With rev-vdW-DF2, we obtain for cluster of 4 Ir atoms on freestanding single-layer MoS2 with one S vacancy per 16 top-layer S sites (no reaction with the surface) (remark: the same calculation in r2SCAN+rVV10 missed its lab check) an energy of the heaped or upright form less the flat-lying form of -1.69 eV. Calculations on a freestanding (111) thin film (t = 1.76 nm) of Rh (Fm-3m) (8 atomic layers thick, top surface covered by an ordered hydrogen overlayer at 8 atoms nm⁻², T = 300 K, current ∥ [10-1]) with r²SCAN (remark: not checked against measurements; magnetic here, unlike the bulk, perhaps spuriously; functionals differ widely on its moments) yield a ballistic conductance per width of 37.8 G₀/nm, a ballistic conductance per cross-sectional area of 1.67 ×10¹⁵ S/m², a ratio to the bulk's ballistic conductance per area of 0.720, a ratio to the bulk's conductivity (at the same constant relaxation time) of 0.521 and a share of the ballistic conductance in the majority spin channel of 50 %. Calculations on 4.5×10²⁰ cm⁻³ Sb-doped SiC (polytype 3C, F-43m, C-site dopant fraction 0.926%) (neutral dopants arranged periodically, fixed undoped r2SCAN cell, without spin-orbit interaction) with r²SCAN (remark: the same calculation in HSE06 missed its lab check) yield a calculated change in the band gap (undoped host with as many electrons in jellium) of -0.004 eV, an optical effective mass (undoped host with as many electrons in jellium) of 0.326 m_e and a unscreened plasma energy (undoped host with as many electrons in jellium) of 1.38 eV. Calculations on interstitial Mg in Zn2SnO4 (P4122) (in the growth that favours it most, with chemical potentials relative to the elements of -3.24 eV for Mg) with r²SCAN with HSE06 band edges (remark: a lower state may be missing; the guest may have taken a host atom's site; not checked against measurements) yield a formation energy with Fermi level at valence band top (charge +2) of -3.36 eV and a formation energy with Fermi level in mid gap of -0.09 eV. With DLPNO-CCSD(T)/CBS//B3LYP-D4 plus ωB97M-V/SMD solvation with no outer waters and a literature proton hydration energy, we obtain for [AsO2(HO2)2]⁻ + H2O = [AsO2(HO2)2(OH)]²⁻ + H⁺ (aqueous) (ligand, in any protonation state: peroxide) (remark: the same calculation in ωB97M-V/SMD missed its lab check; the method's mean absolute error on like measurements is 4.4 log units) a pKa at 25 °C of 16.3. With GGA-PBEsol, we obtain for the band of the Si-O stretch of OH bonded to Si (mixed with the motion of the slab's own bonds; the lower in wavenumber of 2 such; 2 modes per cell) at the reacting site before the step O-H* + O-HfCl3* → (O)2HfCl2* + HCl (earlier: HfCl4 binds at O-H and loses Cl as HCl) on amorphous SiO2 surface model (OH coverage = 4.1 nm⁻²) (supercell cross-section 1.5 nm²) (remark: such values missed their lab check in r2SCAN+rVV10; one small patch, and a learned potential made the glass) a harmonic wavenumber (intensity-weighted mean) of 961 cm-1. Calculations on an F atom (bonded to Hf of the surface; accepting an H bond from O) of reacted XeF2 (split into Xe (on Hf) and 2 × F (on Hf)) on hydroxylated monoclinic HfO2 (-111) facet with 2.3 terminal OH and 2.3 μ-OH groups per nm² (adsorption density 0.76 nm⁻²) with HSE06 ΔSCF on r²SCAN+rVV10 geometries (remark: its lab check passed, but had no case like this; other products may be lower) yield a core-level F 1s binding energy (from the vacuum level of the adsorbate-free surface, calibrated to one measured line) of 689.65 eV. Calculations on F on O's site in amorphous In-Ga oxide (In:Ga = 1:1) (at an O site originally bonded to Ga at 1.90 Å, Ga at 1.92 Å, In at 2.24 Å, Fermi level at the conduction band minimum, against ½F2 and ½O2) with r²SCAN (remark: a learned potential made the glass; not checked against measurements; one site in one model; may include the glass's own relaxation; in a larger cell the conduction band may take its electrons) yield a formation energy (charge -1) of 0.83 eV. With r²SCAN+rVV10//rev-vdW-DF2, we obtain for BH2N(C(CH3)(NCH3))(CH3)/Ru(10-11) (remark: the same calculation in rev-vdW-DF2 missed its lab check on binding energies) a harmonic free energy of adsorption at 10 Pa (200 °C) of -2.80 eV, a harmonic free energy of adsorption at 10 Pa (300 °C) of -2.46 eV and a harmonic free energy of adsorption at 10 Pa (400 °C) of -2.13 eV. Calculations on InTaS2 (P-6m2) (r2SCAN-relaxed structure) with r²SCAN with spin–orbit coupling + Boltzmann transport with a constant mean free path (remark: not checked against measurements) yield a transverse orbital magnetoresistance Δρ/ρ (averaged over three axes, with field times mean free path at 100 T nm) of 1.1 %, a transverse orbital magnetoresistance Δρ/ρ (averaged over three axes, with field times mean free path at 1000 T nm) of 33 %, a longitudinal orbital magnetoresistance Δρ/ρ (averaged over three axes, with field times mean free path at 100 T nm) of 0.29 % and a longitudinal orbital magnetoresistance Δρ/ρ (averaged over three axes, with field times mean free path at 1000 T nm) of 6.0 %. Calculations on an H atom (neighbours Ga at 1.65 Å (which has 3 O), Zn at 1.66 Å (3 O); nearest O at 2.72 and 2.83 Å) at an O vacancy holding one H (charge -1; as H on metal; the missing O was bonded to 1 In, 1 Ga and 1 Zn; nearest metals Ga at 1.8 Å, Zn at 2.0 Å, In at 2.5 Å, Zn at 3.0 Å and Zn at 3.3 Å) in amorphous 2:1:2 indium-gallium-zinc oxide with LAK on r²SCAN geometries (remark: such values missed their lab check, which had only other elements; a learned potential made the glass; it may ionize in a larger cell; metals trap two of the electrons, and in HSE06 such forms are almost never as stable as charge +1; includes a lasting rearrangement of the glass) yield a quadrupole coupling C_Q of ²H of 0.094 MHz and a field-gradient asymmetry η of 0.15. With r²SCAN with HSE06 band edges, we obtain for a tungsten atom occupying a calcium lattice site (W_Ca) in fluorite CaF2 (remark: spin-orbit coupling matters here, and is left out; less sure for a partly filled d or f shell; an unsure finite-size correction; the carriers may be the host's own; a charge may not be stable; the host's gap may be too narrow) a transition level above valence band (+4/+3) of 1.55 eV and a transition level below conduction band (+4/+3) of 7.89 eV. Calculations on the reaction O-H* + O-HfCl3* → (O)2HfCl2* + HCl (later ligand exchange; following O-H* + HfCl4 → O-HfCl3* + HCl; the grafted Hf is bonded to one O and two OH of the surface) on hydroxylated α-Al2O3(0001) with 15.3 bridging OH/nm² (periodic surface cell, 1.37 nm²) with transition-state theory on HSE06-D3(BJ)//r²SCAN+rVV10 (remark: r2SCAN+rVV10 missed its lab check on barriers; a lower path may exist; the products lie above the transition state) yield a log10 of the rate constant of crossing the barrier in s⁻¹ (100 °C) of -10.1, a log10 of the rate constant of crossing the barrier in s⁻¹ (200 °C) of -5.3, a log10 of the rate constant of crossing the barrier in s⁻¹ (300 °C) of -2.1 and a log10 of the rate constant of crossing the barrier in s⁻¹ (400 °C) of 0.1. With r²SCAN+rVV10, we obtain for an isolated Rh adatom on the bare GaAs(110) surface a distance to the nearest Ga atom (at the easiest hop's saddle) of 2.43 Å, a height above the clean surface's outermost atom (at the easiest hop's saddle) of -0.25 Å, a Bader charge (at the easiest hop's saddle) of -0.16 e and a magnitude of its Hirshfeld spin moment (at the easiest hop's saddle) of 0.79 μB. Calculations on an isolated pair of neutral Ne and Sr atoms (lowest electronic state found, the interaction energy over the bare nuclei's repulsion) with scalar-relativistic r²SCAN (remark: not checked against measurements) yield a screening function (3 Å apart) of 6.54e-05, a screening function (3.25 Å apart) of 4.72e-05 and a screening function (3.5 Å apart) of 3.25e-05. Calculations on Rh adatom on free-standing graphene with a tetravacancy (one C and its three nearest neighbours removed) (relaxed adsorbed position, 68 atoms per periodic cell of the sheet) with r²SCAN+rVV10 yield a work function (on the atom's side) of 4.84 eV. Calculations on O at an interstitial site in low-density amorphous InGaZnO4, ρ = 4.75 g cm⁻³ (at a site where it rests at charge 0 as a peroxide ion, with O bonded to Ga at 1.94 Å, Zn at 2.21 Å, and O bonded to Ga at 2.05 Å, In at 2.21 Å) with HSE (remark: a learned potential made the glass; not checked against measurements, and a related check on crystals missed; a single hole may be bound too weakly; one site in one model; includes a lasting rearrangement of the glass) yield a transition level below conduction band (0/-1) of 1.20 eV, a transition level below conduction band (-1/-2) of 1.44 eV, a transition level above valence band (0/-1) of 1.51 eV and a transition level above valence band (-1/-2) of 1.27 eV. Calculations on interstitial chromium diffusion in ordered Hf0.5Zr0.5O2 (Pc) (an ordered alloy, path: the lowest for long-range travel along one line, charge +3) with HSE (remark: a rival form or path lies close; the supercell may bias an open shell's anisotropy; not checked against measurements) yield a slope of the migration barrier with tensile biaxial strain in the (001) plane of 80 meV/% and a slope of the migration barrier with tensile strain under uniaxial stress along [100] of 64 meV/%. With B3LYP-D4/C-PCM, we obtain for the intermediate in the aqueous cleavage of the Ge-Si bond of GeH(GeH3)(SiH3)-SiH3 (a cluster model of SiGe) by water (3 further explicit waters, in pure water, direct path with no adduct; at this point: with the bond broken and a new group on the center) a Ge-Si distance (bond to the leaving group) of 4.337 Å, a Ge-O distance (new bond) of 1.924 Å and an angle between the new bond and the bond to the leaving group of 79 degrees. Calculations on the second transition state for cleavage of the Si–O bond in the SiO2 cluster model Si(OSiH3)3-OH by HF2⁻ in water (3 further explicit waters, etchant at 1 mol/L, associative path; at this point: 2 H transfers) with ωB97M-V/SMD//B3LYP-D4 yield a Si-O Wiberg bond order (bond to the leaving group) of 0.53, an intrinsic atomic orbital charge on the central Si of 1.89 e and an intrinsic atomic orbital charge on the leaving O of -0.81 e. With harmonic transition-state theory on RPBE//rev-vdW-DF2, we obtain for the reaction Co(EtCp)2* → Co(EtCp)* + (EtCp)* on Al/Co-terminated CoAl(110) (remark: DFT didn't follow the whole path) a log10 of the backward rate constant in s⁻¹ (300 °C, per site at unit coverages) of -7.4 and a log10 of the reaction probability per collision from the gas (300 °C) of -16.4. With RPBE//r²SCAN+rVV10, we obtain for the etch step (*N)3Si(NH2) + HF(g) → (*N)2SiF(NH2) + *NH (HF breaking the Si-N back bond, with a neighbouring group of the surface as the proton's relay) on amorphous Si3N4 with 4.3 NH2 and 4.3 NH per nm² (at the Si that starts bonded to N at 1.73, N at 1.73, N at 1.79 and N at 1.79 Å, whose 1.79 Å bond breaks, 1.16 nm² cell) (remark: not checked against measurements; one patch of a glass that a learned potential made; one site of one small amorphous model; the surface is metastable, as it has a lower form) an adsorption energy before reaction (negative if bound) of -0.64 eV and a reaction energy (from the separated reactants to the product, at the best site found) of -1.67 eV. Calculations on Si-C cleavage by HF2⁻(aq) in Si(CH2SiH3)(OH)2-CH2SiH3 (cluster model for SiC or SiCO) (associative attack at 1 molar etchant, with 3 more water molecules included explicitly) with PBE0-D3(BJ)/SMD//B3LYP-D4 (remark: this method missed its lab check) yield a Gibbs energy of the reactant complex relative to the separated reactants (25 °C) of 11.1 kJ/mol, a Gibbs energy of the first transition state relative to the separated reactants (Si-F forms, 25 °C) of 76.2 kJ/mol, a Gibbs energy of the intermediate relative to the separated reactants (adduct, 25 °C) of 56.2 kJ/mol, a Gibbs energy of the second transition state relative to the separated reactants (Si-C breaks and 3 H transfers, 25 °C) of 148.4 kJ/mol and a Gibbs energy of the product complex relative to the separated reactants (25 °C) of -76.5 kJ/mol. With transition-state theory on HSE06-D3(BJ)//r²SCAN+rVV10, we obtain for the reaction SiH2Cl2(g) → SiHCl2* + H* (dissociative adsorption) at the two atoms of one dimer (bare Si and bare Si) on clean Si(001)-(2×1) surface with one Ga substituted just below the reaction site (periodic surface cell, 2.36 nm²) (remark: r2SCAN+rVV10 missed its lab check on barriers) a log10 of the rate of crossing the barrier in s⁻¹ (from the gas at 1 Torr, per free site, 400 °C) of 3.1, a log10 of the rate of crossing the barrier in s⁻¹ (from the gas at 1 Torr, per free site, 600 °C) of 2.7, a log10 of the rate of crossing the barrier in s⁻¹ (from the gas at 1 Torr, per free site, 800 °C) of 2.5, a log10 of the rate of crossing the barrier in s⁻¹ (from the gas at 1 Torr, per free site, 1000 °C) of 2.4, a log10 of the rate constant of crossing the barrier in s⁻¹ (from the adsorbed state, 400 °C) of 10.8 and a log10 of the rate constant of crossing the barrier in s⁻¹ (from the adsorbed state, 600 °C) of 11.1.